Calculated properties

RPBE gives Ta3VN4O4 (space group Cm) (+3% uniaxial strain along [010]) an average volume per atom of 13.6 Å3/atom.

PBE+D3(BJ) predicts that trigonal Hf2SSe5Zr (space group P3m1) (+1.5% biaxial (0001) strain at constant perpendicular cell length) has a computed bandgap energy of 0.38 eV.

PBEsol predicts that orthorhombic ordered Sr0.5Ca0.5RuO3 (space group Amm2) ([001] axis strained uniaxially by +1.6%) has a length of lattice vector a of 7.269 angstrom, a lattice constant b of 3.172 angstrom, a lattice parameter c of 9.972 angstrom, a density of 6.151 g/cm^3, an average distance from each atom to its closest neighbor of 2.070 angstrom and a shortest O–neighbor distance in the first coordination shell of 1.932 angstrom.

PBEsol predicts that hexagonal intermetallic LaZn2 (space group P6/mmm) (at 1 GPa) has a relative volume change of -1.701 %.

PBE predicts that orthorhombic zirconium cobalt trihydride (space group Cmcm) (-1.5% biaxial strain parallel to (001)) has an average volume per atom of 7.8 Å3/atom.

SCAN predicts that orthorhombic ordered Sn0.25Ge0.25Si0.5O2 (space group Pmmm) has an electron band mass of 0.31 m_e.

LDA predicts that C15 Ni2Zr (at 6 GPa) has an electronic density of states near the Fermi level (within about 0.2 eV) of 1.032 states/eV per atom.

optB86b-vdW predicts that orthorhombic intermetallic W2IrAg (space group Pmm2) has an electronic density of states near the Fermi level (within about 0.2 eV) of 0.661 states/eV per atom and a Fermi velocity averaged over the Fermi surface of 3.938 10⁵ m/s.